Si(111) surface with each topmost Si atom bonded to one F atom, etch step (*Si)3SiF + MeOH(g) → (*Si)3Si(OCH3) + HF(g) (MeOH replacing F), computational cell spanning 1.15 nm² in the surface plane by HSE06-D3(BJ)//r2SCAN+rVV10 (remark: its k-points omit Γ, so the gap may be too wide) -> lowest unoccupied level of the slab (after the step, with any gaseous product gone, relative to vacuum) -4.95 eV
Si0.5Ge0.5(100)-(2×1), with one H on each dimer atom, etch step (*Ge)2(*SiH)GeH + NF2(g) → (*Ge)2(*SiH)Ge• + NHF2(g) (NF2• taking H), 1.22 nm² cell by HSE06-D3(BJ)//r2SCAN+rVV10 (remark: its k-points omit Γ, so the gap may be too wide; one random arrangement of the alloy) -> lowest unoccupied level of the slab (after the step, with any gaseous product gone, relative to vacuum) -3.91 eV
(101) surface of α-cristobalite SiO₂ with a single-silanol density of 4.9 nm⁻², etch step (*O)SiF3 + COF2(g) → *OCOF + SiF4(g) (COF2 breaking the last Si-O back bond; once the site has reacted with 2 HF), computational cell spanning 1.63 nm² in the surface plane by HSE06-D3(BJ)//r2SCAN+rVV10 -> lowest unoccupied level of the slab (after the step, with any gaseous product gone, relative to vacuum) -1.40 eV
Ge(111) surface with each topmost Ge atom bonded to one H atom, etch step (*Ge)3GeH + HF(g) + HF(g) → (*Ge)3GeF + HF(g) + H2(g) (HF replacing H, with a second HF as the proton's relay), computational cell spanning 1.25 nm² in the surface plane by HSE06-D3(BJ)//r2SCAN+rVV10 (remark: its k-points omit Γ, so the gap may be too wide) -> lowest unoccupied level of the slab (after the step, with any gaseous product gone, relative to vacuum) -3.36 eV
β-Si3N4(0001) with 6.0 F and 6.0 NH per nm², etch step (*N)2(*NH)SiF + HF(g) + H2O(g) → (*N)2SiF2···*NH2 + H2O(g) (HF adding across the Si-N back bond (to *NH), with H2O as the proton's relay), 1.50 nm² cell by r2SCAN+rVV10 (remark: one edge is a state of the slab's back) -> lowest unoccupied level of the slab (after the step, with any gaseous product gone, relative to vacuum) -1.85 eV